At the RPBE ΔSCF on r2SCAN+rVV10 geometries level, a surface W atom (bonded to 10 W, and to Br of the adsorbate; level with the adsorbate-free surface's top heavy atom; one of 2 alike) beside intact adsorbed HBr on W(110) (clean surface) (coverage 0.88 per nm²) (remark: its lab check passed, but had no case like this; at best metastable, as a reacted form is lower) shows an EB(W 4f7/2) (EF = 0, calibrated to one experimental line) of 31.24 eV and a W 4f7/2 BE shift from the substrate signal of -0.16 eV.